crystal & case & theory & remark & electron affinity [eV] \\
\hline
SnS$_2$ (tin disulfide) & isolated sheet & HSE06@PBE & - & 4.9 \\
CdCl2 & sheet, +3% uniaxial strain in its plane, at right angles to a shortest lattice vector, other dimensions held & PBE & - & 4.3 \\
MoSSe & isolated sheet, uniaxial strain of -0.75% in the sheet plane, transverse to the shortest primitive vector & HSE06@PBE & doubtful & 3.9 \\
Bi$_2$SeTe$_2$ & isolated sheet & MS2 & doubtful & 4.3 \\